| Crystal | System | Functional | Remark | Harm. freq. [cm^-1] |
|---|---|---|---|---|
| α-cristobalite SiO2(101) surface with 4.9 single silanol groups per nm² | band of the symmetric Si-O stretch of O bonded to two Si (mixed with the motion of the slab's own bonds; one mode per cell) at the reacting site after the step O-H* + SiPh(OMe)3 → O-SiPh(OMe)2* + MeOH, A_cell = 1.6 nm² | PBEsol | such values missed their lab check in r2SCAN+rVV10; another conformer than in r2SCAN+rVV10; the product may have lower forms; less sure, as it couples to atoms that were held | 732 |